First-principles data

With ωB97M-V//r2SCAN+rVV10, we obtain for the reaction O-Si(nPr)(OMe)2* + H2O + H2O → O-Si(nPr)(OH)(OMe)* + MeOH + H2O (co-reactant's ligand exchange; following O-H* + Si(nPr)(OMe)3 → O-Si(nPr)(OMe)2* + MeOH; the grafted Si is bonded to one O of the surface) on α-cristobalite SiO₂(101) terminated by 4.9 non-geminal single silanol groups per nm² (1.63 nm² cell) (remark: r2SCAN+rVV10 missed its lab check on barriers) an activation barrier relative to the adsorbed state of 1.30 eV, a saddle-point energy relative to the separated reactants of 0.18 eV, a reverse barrier from the adsorbed products of 1.10 eV and an energetic span of the reaction path, desorption included (largest rise from any state to a later one) of 1.35 eV.

With HSE06-D3(BJ)//r2SCAN+rVV10, we obtain for the reaction GeH4(g) + Cl* → GeH3* + HCl(g) (exchange with a surface group; the two bonds swap partners) at a surface Si atom on chlorine-terminated Si(001)-2×1 surface (2.36 nm² cell) (remark: not checked against measurements) an activation barrier relative to the adsorbed state of 1.80 eV, a saddle-point energy relative to the separated reactants of 1.62 eV and a reverse barrier from the adsorbed products of 1.16 eV.

Calculations on the reaction Cl* + H* → HCl(g) (recombinative desorption; both atoms leave one Ge atom) with both atoms from the first of two neighbouring top atoms that aren't dimerised (GeH-Cl and GeH-H) on otherwise hydrogen-covered silicon (001)-(2×1) surface with a germanium top layer (2.36 nm² cell) with RPBE//r2SCAN+rVV10 (remark: r2SCAN+rVV10 missed its lab check on barriers) yield a forward activation energy of 1.57 eV and a reverse barrier from the adsorbed products of 0.82 eV.

Calculations on the etch step (*N)3SiF + H2O(g) → (*N)2SiF(OH) + *NH (H2O breaking the Si-N back bond) on a-Si₃N₄ (4.3 F nm⁻², 4.3 NH nm⁻²) (at the Si that starts bonded to F at 1.58, N at 1.73, N at 1.77 and N at 1.80 Å, whose 1.80 Å bond breaks, 1.16 nm² cell) with RPBE//r2SCAN+rVV10 (remark: r2SCAN+rVV10 missed its lab check on barriers; a higher saddle may lie on the way; its edge-sharing tetrahedra may be unusually reactive; one patch of a glass that a learned potential made; one site of one small amorphous model; the surface is metastable, as it has a lower form) yield an activation barrier relative to the adsorbed reactants of 1.02 eV, a relative TS energy (separated reactants = 0) of 0.82 eV and a back-reaction barrier of 1.96 eV.